crystal	symmetry	case	theory	remark	result
pristine NiSi(010) in the Pnma setting with b as the smallest lattice parameter	-	C atom (bonded to 2 O and C, and to Si of the surface) of intact adsorbed acetic acid, areal coverage of 0.89 per square nanometer	RPBE ΔSCF on r²SCAN+rVV10 geometries	not checked against measurements; the thin slab distorts; the surface is metastable, as it has a lower form; at best metastable, as a reacted form is lower	binding-energy shift ΔEB of the C 1s level from that of C bound to 2 O and one C in gaseous AcOH after addition of the adsorbate-free surface's work function φ -3.64 eV
a-InGaZnO₄ cooled at a rate of 270 × 10¹² K/s	-	O atom (bonded to 1 In, 2 Ga and 1 Zn at 1.91 to 2.15 Å), quenched structure 6, no defects	HSE06 on r²SCAN geometries	such values missed their lab check; a learned potential made the glass	¹⁷O quadrupole coupling constant (C_Q) -2.70 MHz
trisilylamine adsorbed on amorphous Si3N4 with 4.3 NH2 and 4.3 NH per nm²	-	non-dissociative adsorption, θ = 0.86 nm⁻²	r²SCAN+rVV10	one small patch, and a learned potential made the glass; the surface is metastable, as it has a lower form	net charge of the adsorbed species by Bader partitioning -0.05 e; change in vacuum level on adsorption 0.49 eV
the reaction SiHN(CH3)2* → N(CH3)2* + SiH* on Si-terminated ZrSi2(021) (axes c < a < b)	-	-	harmonic transition-state theory on optB88-vdW//rev-vdW-DF2	the same calculation in rev-vdW-DF2 missed its lab check on barriers	log10 kf(200 °C) in s⁻¹ 8.7; log10 kf(300 °C) in s⁻¹ 9.3; log10 kf(400 °C) in s⁻¹ 9.7; lg(k_rev/s⁻¹) at 300 °C, site-normalised, unit coverages 3.4
α-cristobalite SiO₂ (101) with silanol number αOH = 4.9 nm⁻² (single silanols)	-	Cl atom (in Cl3HfMgO; bonded to Hf; accepting an H bond from O; one of 2 alike) of the adsorbed product of the step Mg-O-H* + HfCl4 → Mg-O-HfCl3* + HCl (earlier: MgCp2 binds at O-H and loses Cp as CpH, then H2O replaces the grafted group's Cp with OH, releasing CpH), areal coverage of 0.61 per square nanometer	HSE06 ΔSCF on r²SCAN+rVV10 geometries	its lab check passed, but had no case like this; the product may have lower forms	BE(Cl 2p3/2) relative to E_vac of the surface prior to adsorption (single-line experimental calibration) 205.14 eV
MoO2Br2 adsorbed on Mo(110) precovered with 5.3 Br per nm²	-	1.12 nm² cell	r²SCAN+rVV10//rev-vdW-DF2	the same calculation in rev-vdW-DF2 missed its lab check on clean surfaces; the layer rearranges into a higher form than its reference, and a lower one may exist; it may split as it lands	adsorption energy penalty vs. the clean surface (positive = weaker binding) 1.91 eV
the reaction AlH(acac)* → AlH* + acac* on Ru(0001)	-	acac: acetylacetonate	rev-vdW-DF2	-	Al-O separation at the saddle point for the dissociating bond 2.82 Å; magnitude of the TS imaginary frequency with the slab atoms held fixed 72 cm-1; net adsorbate charge at the transition state from Bader analysis 0.24 e; ZPE(TS) − ZPE(reactant state) -0.15 eV
MgO	Fm-3m	S on O's site, in its lowest form at each charge	HSE06	not checked against measurements	isotropic elastic dipole in charge state 0 (positive for lattice expansion) 17.5 eV